We ran r2SCAN meta-GGA on Co$_5$Ti$_3$B$_2$ (P4/mbm) and found that its calculated density is 7.06 g/cm3, its E$_{hull}$ (compound itself excluded from the hull) is 15 meV per atom and its N(E$_F$) is 0.38 per eV per atom.
When BaAs3 (C2/m) is calculated with DFT (PBE), the calculated density is 5.31 g/cm3, the E$_{hull}$ (compound itself excluded from the hull) is -16 meV per atom, the cohesive energy per atom is 3.34 eV atom⁻¹ and the N(E$_F$) is 0.09 per eV per atom.
When Sn$_3$PbO$_8$ (Cmmm) is calculated with r2SCAN+rVV10, the calculated density is 7.68 g/cm3, the E$_{hull}$ (compound itself excluded from the hull) is 10 meV per atom and the cohesive energy per atom is 4.74 eV atom⁻¹.
We ran r2SCAN meta-GGA on Al$_2$AgLiS$_4$ (I$\bar{4}$) and found that its calculated density is 3.01 g/cm3 and its E$_{hull}$ (compound itself excluded from the hull) is -1 meV per atom.
We ran r2SCAN+U on VRbCsO$_3$ (Amm2) and found that its calculated density is 4.81 g/cm3 and its E$_{hull}$ (compound itself excluded from the hull) is 44 meV per atom.
We ran r2SCAN+D4 on AuI$_2$Br (P2$_1$/c) and found that its calculated density is 6.03 g/cm3 and its E$_{hull}$ (compound itself excluded from the hull) is 6 meV per atom.
When SnNi$_4$Li$_3$O$_8$ (C2/m) is calculated with r2SCAN meta-GGA, the calculated density is 5.70 g/cm3, the E$_{hull}$ (compound itself excluded from the hull) is 22 meV per atom, the cohesive energy per atom is 4.66 eV atom⁻¹ and the N(E$_F$) is 0.22 per eV per atom.
When SnMn$_3$C (Pm$\bar{3}$m) is calculated with r2SCAN meta-GGA, the calculated density is 7.16 g/cm3, the E$_{hull}$ (compound itself excluded from the hull) is -27 meV per atom, the cohesive energy per atom is 4.21 eV atom⁻¹ and the N(E$_F$) is 0.77 per eV per atom.
When CoLaSrO$_4$ (P4/nmm) is calculated with r2SCAN+U, the calculated density is 5.82 g/cm3 and the E$_{hull}$ (compound itself excluded from the hull) is 41 meV per atom.
We ran r2SCAN meta-GGA on NiLiN (P$\bar{6}$m2) and found that its calculated density is 3.48 g/cm3, its cohesive energy per atom is 3.75 eV atom⁻¹ and its N(E$_F$) is 0.385 per eV per atom.
We ran r2SCAN+rVV10 on AlGa$_2$ZnNiGd (Cmcm) and found that its calculated density is 7.50 g/cm3, its E$_{hull}$ (compound itself excluded from the hull) is 94 meV per atom, its cohesive energy per atom is 3.99 eV atom⁻¹ and its N(E$_F$) is 0.24 per eV per atom.
We ran r2SCAN meta-GGA on UO$_3$ (Pnma) (NM calculation) and found that its calculated density is 6.55 g/cm3 and its cohesive energy per atom is 6.73 eV atom⁻¹. When UO3 (α, orthorhombic) is measured, the density is 8.4 g/cm³.
When Nb$_3$TaGdC$_5$ (R3m) is calculated with r2SCAN meta-GGA, the calculated density is 9.33 g/cm3, the cohesive energy per atom is 7.53 eV atom⁻¹ and the N(E$_F$) is 0.27 per eV per atom.
When PtRhNb (Pnma) (NM calculation) is calculated with r2SCAN meta-GGA, the calculated density is 13.94 g/cm3, the cohesive energy per atom is 6.46 eV atom⁻¹ and the N(E$_F$) is 0.80 per eV per atom.
When monoclinic SiAs is calculated with r2SCAN meta-GGA, the calculated density is 3.54 g/cm3, the E$_{hull}$ (compound itself excluded from the hull) is -39 meV per atom and the cohesive energy per atom is 3.89 eV atom⁻¹. As measured, it has a density of 3.76 g/cm³.
We ran r2SCAN+U on CsFe3(SeO3)2F6 (P-3m1) and found that its calculated density is 4.03 g/cm3.